| crystal | space group | system | method | result |
|---|---|---|---|---|
| TeS2 | P21212 | - | DFT-HSE06 | computed smallest direct band-gap energy Eg,dir 1.88 eV |
| SnBi2CaO8 | C2/m | - | DFT-HSE06 | computed smallest direct band-gap energy Eg,dir 1.17 eV |
| NiGeO3 | R-3 | - | r²SCAN+U | computed smallest direct band-gap energy Eg,dir 3.80 eV |
| RhYLa2O6 | Pmc2_1 | - | DFT-r2SCAN | computed smallest direct band-gap energy Eg,dir 0.61 eV |
| Zr2WN4 | P63/m | - | DFT-HSE06 | computed smallest direct band-gap energy Eg,dir 0.53 eV; crystallographic density Dx 8.31 g/cc |
| La2WO7 | P-1 | - | r²SCAN+rVV10 | computed smallest direct band-gap energy Eg,dir 2.96 eV |
| Cr2Se2S | C2/c | - | DFT-HSE06 | computed smallest direct band-gap energy Eg,dir 0.93 eV |
| ThBeN2 | I-42d | - | DFT-HSE06 | computed smallest direct band-gap energy Eg,dir 2.52 eV |
| tellurium trioxide (TeO3) | C2/c | spin polarization neglected | DFT-r2SCAN | computed smallest direct band-gap energy Eg,dir 2.12 eV |
| ZrCu2GeO6 | P-1 | - | DFT-r2SCAN | computed smallest direct band-gap energy Eg,dir 0.58 eV |
| SnTeS4 | P2/c | - | r²SCAN+rVV10 | computed smallest direct band-gap energy Eg,dir 1.40 eV |
| CsSeO2F | Pnma | - | DFT-HSE06 | computed smallest direct band-gap energy Eg,dir 4.09 eV; computed band gap with SOC 4.09 eV |
| AlCuBPN4 | I-4 | - | DFT-HSE06 | computed smallest direct band-gap energy Eg,dir 4.20 eV |
| lithium oxide (Li2O) | P6_3/mmc | - | DFT-HSE06 | computed smallest direct band-gap energy Eg,dir 7.21 eV |
| Cu2MnTiO6 | P2/m | - | r²SCAN+U | computed smallest direct band-gap energy Eg,dir 0.13 eV |
| Al2CuSbO6 | P-1 | spin polarization neglected | r²SCAN+rVV10 | computed smallest direct band-gap energy Eg,dir 0.91 eV |